ωB97X-D3(BJ) run on gaseous Ru(MeCp)(dmpd)⁺, doublet, cation of: (2,4-dimethylpentadienyl)(methylcyclopentadienyl)ruthenium finished: zero point energy (ZPE) = 7.532 eV
harmonic transition-state theory on rev-vdW-DF2 run on reaction MeCpH* → (MeCp)* + H* on Pt(111), MeCpH: 1-methylcyclopentadiene (remark: this method missed its lab check on barriers) finished: log10(k_f/s⁻¹) at 200 °C = 8.0, log10(k_f/s⁻¹) at 300 °C = 9.1, log10(k_f/s⁻¹) at 400 °C = 9.8, log10 of the reverse rate constant in s⁻¹ at 300 °C, per site at unit coverages = 6.2, log10 of the reactive sticking coefficient at 300 °C = 0.0
r2SCAN run on amorphous In-Ga-Zn oxide (In:Ga:Zn = 1:1:4), In atom (bonded to 6 O; 3.35 Å from the defect) at interstitial H (charge -1; as a hydroxyl; nearest metals Zn at 2.4 Å, Zn at 2.4 Å, Ga at 3.1 Å, In at 3.4 Å and Ga at 3.4 Å) (remark: such values missed their lab check, which had only other elements; a learned potential made the glass; metals trap two of the electrons, and in HSE06 such forms are almost never as stable as charge +1) finished: ¹¹⁵In quadrupolar coupling constant C_Q = -171 MHz, electric field gradient asymmetry parameter = 0.21
scalar-relativistic LDA run on isolated C⁰–Os⁰ atom pair, lowest potential curve found, separated-atom asymptote set to zero (remark: not checked against measurements; lacks spin-orbit coupling, which matters here) finished: pair potential V(r) at r = 0.8 Å = 119.7 eV, pair potential V(r) at r = 0.9 Å = 65.20 eV, pair potential V(r) at r = 1 Å = 33.83 eV, pair potential V(r) at r = 1.1 Å = 15.52 eV, pair potential V(r) at r = 1.2 Å = 4.436 eV, pair potential V(r) at r = 1.3 Å = -2.152 eV
transition-state theory on ωB97M-V//r²SCAN+rVV10 run on amorphous TiO2 surface bearing 4.1 OH groups per nm², HfI4 adsorbed, 1.46 nm² surface unit cell, gas-phase pressure of 10 Pa (remark: not checked against measurements; one patch of a glass that a learned potential made) finished: base-10 logarithm of the equilibrium fractional coverage of the intact adsorbate at 250 °C, without reactions = 0.0
RPBE//rev-vdW-DF2 run on the reaction SiHOC(CH3)(CHC(CH3)(O))* → SiOC(CH3)(CHC(CH3)(O))* + H* on Ni/Si-terminated NiSi(111) (remark: not checked against measurements; the surface itself rearranges) finished: reaction energy with each species adsorbed separately = -0.61 eV
rev-vdW-DF2 run on *CH2N → *CH2 + *N on the Co/Si-terminated CoSi(100) facet (remark: not checked against measurements) finished: reaction energy with each species adsorbed separately = 0.43 eV
r²SCAN+rVV10 run on a free-standing (001) film of 2 cation layers cut from polar orthorhombic (Pca21) HfO2, polar axis c, with 2 H2O taken up on each face per 26 Å² cell, faces named by its polarization as cut (remark: not checked against measurements; the film left that phase as it relaxed, and what it became depends on the search) finished: mean bond length of oxygen with 3 cation neighbours on the positively polarised face = 2.07 angstrom, average net atomic charge (Bader) of oxygen with 3 cation neighbors at the polarization's positive face = -1.30 e, average cation–OH bond length for 2-fold coordinated OH on the positive polar surface = 2.19 angstrom, average Bader charge q_B of OH bridging 2 cations on the positively polarised face = -0.69 e
r²SCAN+rVV10+SOC run on Sb_Sn in a puckered SnSe single layer without substrate (remark: such values missed their lab check) finished: E(-1/+1) - E_VBM = 0.86 eV, E_CBM - E(-1/+1) = 0.44 eV, Fermi-level position of the +1/-1 charge-state transition, with the vacuum level as zero = -3.78 eV
HSE06 run on α-quartz SiO2 (space group P3221), B on Si's site next to N on O's site, charge 0, spin 1, about C1 symmetry, nucleus: O with 1 B at 1.43 Å and 1 Si at 1.61 Å, 2.34 Å from the atom with the most spin (remark: the ground state is unsure; HSE06, which gave the structure, may spread the hole too far) finished: spin-up minus spin-down p occupation in the atom's PAW sphere = 0.090 electrons
ωB97M-V/C-PCM//B3LYP-D4 run on the aqueous cleavage of the Si-O bond of Si(OH)3-OSi(OH)3 (a cluster model of SiO2) by HF2⁻, no further explicit waters, etchant at 1 mol/L, associative path (remark: this method missed its lab check; with so few waters the separated reactants lie too high, so the etchant seems too reactive) finished: Gibbs energy of activation at 25 °C taken as the largest increase from the reactants or any preceding minimum = 43.7 kJ/mol, log10 of the Eyring rate constant per bond (s⁻¹) at 25 °C and 1 M etchant = 5.1
RPBE run on Cl at the coincidence boundary between Mo (110) and TiN (001), 1 solute per 0.84 nm², 12:10 surface unit cell match, twist angle 26.2°, TiN strain -1.9% and -4.1% (remark: the same calculation in r2SCAN missed its lab check; an idealized interface, with no sites tried inside the TiN; the fracture surfaces are metastable) finished: Rice-Wang strengthening energy per solute atom (positive = strengthening, negative = embrittling), solute remaining on the Mo surface = -3.59 eV
rev-vdW-DF2 run on surface reaction PH2* → PH* + H* on the Si-terminated IrSi(011) surface (axes b < a < c) (remark: this method missed its lab check) finished: activation barrier relative to the adsorbed reactant = 0.59 eV
r²SCAN+rVV10 run on one K atom on free-standing pristine monolayer 1H-WS2 (remark: this method missed its lab check) finished: adsorption energy at the most stable site, relative to the isolated atom (positive = bound) = 1.48 eV, energy of the transition state for crossing the sheet, with the free atom as zero = 10.18 eV, relative energy of the deepest site (zero: K atom in its bulk) = -0.56 eV, transition-state energy of through-layer migration, bulk potassium as reference = 11.10 eV
HSE06-D3(BJ)//r²SCAN+rVV10 run on amorphous Al2O3 surface bearing 7.2 OH groups per nm², MoCl5 adsorbed on a full inhibitor layer of butanoic acid (bound by nPrCOOH + OH* → C4H7O2* + H2O; 4.5 per nm²), 1.11 nm² surface unit cell (remark: not checked against measurements; one patch of a glass that a learned potential made; the slab has a lower form) finished: ΔE_ads for the molecularly adsorbed state (negative = stable) = -0.58 eV
CCSD(T)//ωB97X-D3(BJ) run on the gas-phase oxidative addition Ir(acac) + HI → IrH(acac)I, acac: acetylacetonate (remark: the same calculation in ωB97M-V missed its lab check on transition metals' reaction enthalpies) finished: 298 K reaction enthalpy = -284.5 kJ/mol